Calculated properties

## LaAl2B (P6222)
PBE results
heat of formation: -0.2 eV per atom

## Zn2SSe (P3m1)
PBEsol results
heat of formation: -0.7 eV per atom

## HfZrTi2O8 (Pmm2)
MACE-MPA-0 (machine-learned potential) results
heat of formation: -3.2 eV per atom

## BaAl2TiO6 (R32)
MACE-MPA-0+D3(BJ) (machine-learned potential) results
heat of formation: -2.9 eV per atom

## Ge4C (Imma)
PET-MAD-S 1.6 (machine-learned potential) results
heat of formation: 0.7 eV per atom

## InAlN2 (P3m1)
PBE results
heat of formation: -0.5 eV per atom

## KO (P-62m)
MACE-MPA-0+D3(BJ) (machine-learned potential) results
heat of formation: -1.3 eV per atom
observed: K2O2 (Cmce): formation enthalpy = -494.1 kJ/mol (298.15 K)

## Ga2AlSb3 (I-4m2)
MACE-MPA-0 (machine-learned potential) results
heat of formation: -0.2 eV per atom

## γ-Ge3N4
PET-MAD-S 1.6+D3(BJ) (machine-learned potential) results
heat of formation: -0.2 eV per atom
observed: Ge3N4 (phase not stated): formation enthalpy = -61.9 kJ/mol (298 K)

## WCoGe2Si2 (P4/mmm)
PBE results
remark: doubtful: it includes the strain energy of another functional's geometry
heat of formation: 0.0 eV per atom

## Sn2SSe (Pmm2)
PBEsol results
heat of formation: -0.4 eV per atom

## Y6ScGaN8 (P2/m)
PBE results
remark: doubtful: it includes the strain energy of another functional's geometry
heat of formation: -1.5 eV per atom

## Mn2FePtNi4 (Pmm2)
PBEsol results
heat of formation: -0.1 eV per atom

## ScTiCN (R3m)
PET-MAD-S 1.6 (machine-learned potential) results
heat of formation: -1.5 eV per atom

## CdMg4S5 (P3m1)
PBE results
remark: doubtful: it includes the strain energy of another functional's geometry
heat of formation: -1.3 eV per atom

## YGaAl6O12 (P1)
r²SCAN results
heat of formation: -3.1 eV per atom

## TaVN2 (P-6m2)
LDA results
heat of formation: -1.5 eV per atom

## TaNb3C4 (Pmm2)
PBE results
remark: doubtful: it includes the strain energy of another functional's geometry
heat of formation: -0.6 eV per atom

## fluorite IrO2
LAK results
remark: doubtful: it includes the strain energy of another functional's geometry
heat of formation: -0.6 eV per atom
observed: IrO2 (P42/mnm): formation enthalpy = -249.4 kJ/mol

## HfSn2PtSe8 (C2/m)
WC results
remark: doubtful: it includes the strain energy of another functional's geometry
heat of formation: -0.6 eV per atom

## Ag7CuNi4Sn4 (Pm)
PBE results
heat of formation: 0.0 eV per atom

## In3GaPAs3 (Pmm2)
PBEsol results
heat of formation: -0.2 eV per atom

## Sn2ZrGeO8 (Pmm2)
PBE results
heat of formation: -1.9 eV per atom

## Mn3O2F4 (Pmn21)
PBE results
heat of formation: -2.1 eV per atom

## Cs2Ni2Si2O7 (P-31m)
PBE+U results
heat of formation: -2.1 eV per atom

## HfMoSe2Te2 (P3m1)
r²SCAN+rVV10 results
heat of formation: -0.7 eV per atom

## GePb4C5 (R3m)
LDA results
heat of formation: 1.3 eV per atom

## A15 Nb3Ga (Pm-3n)
r²SCAN results
heat of formation: -0.2 eV per atom

## Sr3LuFeO6 (R-3c)
PBE+U results
heat of formation: -3.0 eV per atom

## LiFe2Ga3O8 (Pmna)
PBE+U results
heat of formation: -2.1 eV per atom

## Sr2FeSnO6 (P4/mmm)
PBEsol results
heat of formation: -2.2 eV per atom

## CdSn2ZnO4 (Imm2)
PBE results
heat of formation: -1.1 eV per atom